Simulation summary

Ga<sub>7</sub>AlAs<sub>8</sub> (gallium aluminum arsenide) in F-43m, Ta<sub>Ga</sub> defect, ordered-alloy cell, site 4a, As coordination number 4, mean interatomic distance to these As atoms 2.46 Å | r²SCAN with HSE06 band edges | lowest stable charge state q 0.00 e